DFT results

TiSi₂/CdTe(110) interface; r2SCAN meta-GGA; interface energy E_int: 1.10 J/m^2
tetragonal CuAl₂(101)/tetragonal CuGaS₂(101); r²SCAN+rVV10 (remark: this method failed a lab check: work of separation); work of separation (WoS): 1.42 J/m^2
amorphous Nb2Ti2O9 on GaN; dielectric-dependent PBE0 (remark: a learned potential made the glass); theoretical E_g of the dielectric: 5.160 eV
hexagonal Ru(101̄0)/cubic TaRuSb(110); r²SCAN+rVV10; minimum distance across the interface d_min: 2.45 Å; interface dipole potential: 0.66 eV
Sb(0001) on LaInO3(010) (orthorhombic perovskite structure); r²SCAN+rVV10; interlayer distance at the interface: 1.54 Å
bilayer with WTe₂ on top of PtTe₂; HSE06 with r²SCAN's spin-orbit shift; theoretical energy gap of PtTe₂: 0.646 eV; theoretical energy gap of WTe₂: 1.139 eV
TaTe2 on β-Ga2O3(001); r²SCAN with HSE06 band edges (remark: this method failed its lab check); Φ_Bn: 0.30 eV; Φ_Bp: 3.88 eV
tetragonal Mo₅Si₃(100)/orthorhombic AgCd₂GaS₄(100); r²SCAN+rVV10; minimum distance across the interface d_min: 2.41 Å; interface dipole potential: -0.33 eV
SiC(110) (F4̄3m) contacted by orthorhombic Cu₃Al(100); r²SCAN+rVV10 with HSE06 band edges (remark: this method failed a lab check: a barrier's change between two metals on one substrate); Φ_Bn: 0.50 eV; Φ_Bp: 1.72 eV
rhombohedral NdAlO₃(011̄2)/HfO₂(010) (Pbca); r²SCAN+rVV10; minimum distance across the interface d_min: 1.99 Å
Au(001)–anatase-structured TiO₂(001) interface; r²SCAN+rVV10; interlayer distance at the interface: 2.15 Å
trigonal CaMg₂Sb₂(0001)/tetragonal InGaP₂(100) [zincblende (110)] heterointerface; r²SCAN+rVV10 with HSE06 band edges; VBM of CaMg₂Sb₂ relative to InGaP₂: 0.52 eV; CBM of CaMg₂Sb₂ relative to InGaP₂: -0.09 eV
orthorhombic Sb₂S₃(100)/tetragonal Si₃Ge(112) [diamond structure (110)]; r²SCAN+rVV10; work of separation (WoS): 1.13 J/m^2; minimum distance across the interface d_min: 2.15 Å; interface dipole potential: -0.48 eV
crystalline HfC on amorphous ZrO2 with 2 O/nm² between them; r²SCAN with HSE06 band edges (remark: a learned potential made the glass; doubtful); Φ_Bp: 2.567 eV
cubic Rb₂PbCl₆(111) contacted by trigonal Sb₂Te(0001); r²SCAN+rVV10 with HSE06 band edges (remark: this method failed a lab check: a barrier's change between two metals on one substrate); Φ_Bn: 0.18 eV; Φ_Bp: 2.09 eV
Ni3Ru on amorphous ZrO2; r²SCAN with HSE06 band edges (remark: a learned potential made the glass; doubtful); Φ_Bp: 3.483 eV
tetragonal Hf₃Te₂(001)/tetragonal CuGaS₂(101); r²SCAN+rVV10; minimum distance across the interface d_min: 2.72 Å; interface dipole potential: -0.40 eV
cubic HfO₂(110)/cubic YNiSb(110); r²SCAN+rVV10; work of separation (WoS): 1.96 J/m^2; minimum distance across the interface d_min: 2.07 Å; interface dipole potential: -1.18 eV
double-layer ScCl₃; r²SCAN+rVV10; reversible work of separation per unit interface area: 0.165 J/m^2; shear-mode force constant per unit area: 9.8 GPa/nm; vertical distance between the layers' facing surface atoms: 3.055 Å
cubic LiZn(100)/hexagonal LiNbO₂(0001); r²SCAN+rVV10 (remark: this method failed a lab check: work of separation); work of separation (WoS): 1.05 J/m^2
cubic ZrMo₂(100)/trigonal CaI₂(0001); r²SCAN+rVV10 (remark: this method failed a lab check: work of separation); work of separation (WoS): 0.59 J/m^2
Au(111)–TaN-terminated Ta₂N(112̄1) interface; r²SCAN+rVV10; interfacial cleavage energy: 3.08 J/m^2; interlayer distance at the interface: 2.26 Å
cubic CdTe(110) contacted by cubic TbHg(110); r²SCAN+rVV10 with HSE06 band edges (remark: this method failed a lab check: a barrier's change between two metals on one substrate; 4f levels left out); Φ_Bn: 0.08 eV; Φ_Bp: 1.22 eV
cubic CdTe(110)/tetragonal CuGaSe₂(110); r²SCAN+rVV10; work of separation (WoS): 0.29 J/m^2; minimum distance across the interface d_min: 2.69 Å; interface dipole potential: -0.42 eV
Ba₀.₅Pb₀.₅SnO₃/BaHf₀.₂₅Sn₀.₇₅O₃ interface (substrate: PbSnO₃(001)); a dielectric-dependent hybrid with spin–orbit coupling; VBM of Ba₀.₅Pb₀.₅SnO₃ relative to BaHf₀.₂₅Sn₀.₇₅O₃: 0.488 eV; theoretical energy gap of Ba₀.₅Pb₀.₅SnO₃: 3.056 eV; theoretical energy gap of BaHf₀.₂₅Sn₀.₇₅O₃: 4.805 eV
a-Sr₀.₇Si₀.₃O₁.₃/4H-SiC insulator-semiconductor interface; dielectric-dependent PBE0 (remark: a learned potential made the glass); theoretical E_g of the dielectric: 5.764 eV
I41/amd Mg2NF(001) on P42/nmc ZrO2(001); r²SCAN+rVV10; work of separation (WoS): 0.84 J/m^2; minimum distance across the interface d_min: 2.05 Å; interface dipole potential: -0.57 eV
tetragonal SrZnF₄(112)/SiO₂(110) (I4̄2d); r²SCAN+rVV10; minimum distance across the interface d_min: 1.62 Å
P4/nmm BaZrN2(001) on Fd-3m Si(100); r²SCAN+rVV10; minimum distance across the interface d_min: 1.71 Å; interface dipole potential: -2.67 eV
In0.8125Al0.1875As0.1875Sb0.8125/InSb on InSb(110); HSE06 with spin–orbit coupling (remark: a layer has next to no gap); CBM of InSb relative to In₀.₈₁₂₅Al₀.₁₈₇₅As₀.₁₈₇₅Sb₀.₈₁₂₅: 0.167 eV; VBM of In₀.₈₁₂₅Al₀.₁₈₇₅As₀.₁₈₇₅Sb₀.₈₁₂₅ relative to InSb: -0.078 eV; theoretical energy gap of In₀.₈₁₂₅Al₀.₁₈₇₅As₀.₁₈₇₅Sb₀.₈₁₂₅: -0.012 eV; theoretical energy gap of InSb: 0.077 eV
Gd₃Si₅/Si(001) interface, with F segregated at the interface; r2SCAN meta-GGA; interface energy E_int: -0.09 J/m^2
Pnnm NiSb2(010) on R-3m Y2C(0001); r²SCAN+rVV10; work of separation (WoS): 2.40 J/m^2; minimum distance across the interface d_min: 2.96 Å; work function of NiSb₂ minus that of Y₂C: 0.57 eV